DFT results

Compound  System  Functional  Remark  Molecular E_ads, negative for exothermic adsorption [eV]
clean Mo(110)  Mo(CO)6 adsorbed on a full inhibitor layer of CF3COOH (bound by CF3COOH → C2OF3* + O* + ½ H2; 3.9 per nm²), less one molecule per cell,, 1.54 nm² supercell  r²SCAN+rVV10  not checked against measurements  -0.84
amorphous SiO₂ surface bearing 4.1 OH groups per nm²  dicarbonyl(cyclopentadienyl)(ethyl)ruthenium adsorbed on a full inhibitor layer of (dimethylamino)trimethylsilane (bound by SiMe3(NMe2) + H* → SiC3H9* + C2H7N; 2.8 per nm²), less one molecule per cell,, 1.45 nm² supercell  rev-vdW-DF2//r²SCAN+rVV10  not checked against measurements; one patch of a glass that a learned potential made; the slab has a lower form  -0.67
bare W(110)  HfCl4 adsorbed on a full inhibitor layer of (dimethylamino)dimethyl(octyl)silane (bound by SiMe2(nOct)(NMe2) → SiC11H26N* + CH3*; 1.3 per nm²), less one molecule per cell,, 1.48 nm² cell  rev-vdW-DF2//r²SCAN+rVV10  not checked against measurements  -2.23
clean TiN(100) surface  MoF6 adsorbed, 1.16 nm² supercell  r²SCAN+rVV10  not checked against measurements; a structure isn't fully relaxed  -4.95
amorphous HfO₂ surface bearing 6.7 OH groups per nm²  H2O adsorbed on a full inhibitor layer of acetic acid (bound by AcOH + OH* → C2H3O2* + H2O; 6.7 per nm²), 1.19 nm² supercell  HSE06-D3(BJ)//r²SCAN+rVV10  r2SCAN+rVV10 missed its lab check on layers' densities and losses; one patch of a glass that a learned potential made  -0.59
amorphous Si₃N₄ surface with 4.3 NH₂ nm⁻² and 4.3 NH nm⁻²  tetrakis(dimethylamido)hafnium adsorbed on a full inhibitor layer of methanesulfonic acid (bound by MeSO3H + NH2* → CH3SO3* + NH3; 3.4 per nm²), less one molecule per cell,, 1.16 nm² supercell  optB88-vdW//r²SCAN+rVV10  not checked against measurements; one patch of a glass that a learned potential made; the slab has a lower form  -1.21
clean Ru(0001)  HfCl4 adsorbed on a full inhibitor layer of benzaldehyde (bound by benzaldehyde → C7H5O* + ½ H2; 2.5 per nm²), less one molecule per cell,, 1.57 nm² supercell  optB88-vdW//r²SCAN+rVV10  not checked against measurements  -1.45
clean Cu(111)  H2 adsorbed on a full inhibitor layer of pivalic acid (bound by tBuCOOH → C5H9O2* + ½ H2; 3.4 per nm²), 1.48 nm² supercell  RPBE//r²SCAN+rVV10  r2SCAN+rVV10 missed its lab check on layers' densities and losses  0.24
amorphous Al₂O₃ surface bearing 7.2 OH groups per nm²  MoF6 adsorbed on a full inhibitor layer of (dimethylamino)trimethylsilane (bound by SiMe3(NMe2) + H* → SiC3H9* + C2H7N; 2.7 per nm²), 1.11 nm² supercell  optB88-vdW//r²SCAN+rVV10  not checked against measurements; one patch of a glass that a learned potential made; the slab has a lower form  -0.63